{"compound": "La2FeVO6", "space_group": "P21/c", "method": "r²SCAN+U", "crystallographic density Dx [g cm⁻³]": 6.54, "decomposition energy (negative if stable) [meV/atom]": 7}
{"compound": "orthorhombic Cl3PbRb", "space_group": "Pnma, no. 62", "method": "HSE06 hybrid DFT", "calculated smallest valence-to-conduction band separation at the same k-point [eV]": 4.96}
{"compound": "rocksalt SeSr", "method": "DD-RSH-CAM with spin-orbit coupling", "calculated minimum direct energy gap less the fundamental gap with the dielectric-dependent range-separated hybrid DD-RSH-CAM [eV]": 0.66}
{"compound": "rhombohedral AlC2O6Tl", "space_group": "R-3, no. 148", "method": "r2SCAN meta-GGA", "crystallographic density Dx [g cm⁻³]": 4.81, "cohesive energy [eV/atom]": 5.65}